Calculated properties

Mo on Al's site near the interface of amorphous Al2O3 on monolayer MoS2, 2.9 Å into the amorphous Al2O3 from interface 1, at a site bonded to 4 O
functional: HSE06+D3(BJ)
remark: one site in one model; this method missed its lab check
Fermi-contact term A_iso for Mo-95, atom of highest spin density, q = +2: 100.2 MHz